crystal & system & method & remark & quadrupole coupling C_Q of ¹⁷O [MHz] & field-gradient asymmetry η \\
\hline
low-density amorphous structure of InGaZnO4 at 4.75 grams per cubic centimetre & O atom (bonded to 1 In, 1 Ga and 1 Zn; to 1 Ga and 2 Zn without the defect; 2.65 Å from the defect) at an O vacancy (charge 0; the missing O was bonded to 2 In and 1 Ga; nearest metals In at 1.5 Å, Ga at 1.9 Å, Zn at 3.0 Å, In at 3.1 Å and Ga at 3.4 Å) & r2SCAN & such values missed their lab check; a learned potential made the glass; includes a lasting rearrangement of the glass & 5.16 & 0.63 \\